{"formula": "Sn₃Ge₂Pb(010) slab", "sg": "Imm2, orthorhombic", "case": "20.1 Å thick film", "xc": "PET-OMAD-S (machine-learned potential)", "surface energy [J/m2]": 0.73}
{"formula": "MgCd₃S₂Se₂(010) slab", "sg": "Cm, monoclinic", "case": "8.4 Å thick film", "xc": "HSE06@PBE", "ionization potential [eV]": 6.60}
{"formula": "VSnO₄", "sg": "Cmmm, orthorhombic", "case": "neutral O vacancy (next to 1 Sn and 2 V), 24 atoms per supercell, pure elements as reference", "xc": "LDA", "remark": "doubtful: it includes the strain energy of another functional's geometry", "formation energy [eV]": 4.58}
{"formula": "SnO₂", "case": "thin (001)-oriented layer, ca. 8 Å thick, outermost oxygen exchanged for sulfur", "xc": "HSE06+D3(BJ)", "electron affinity [eV]": 5.51}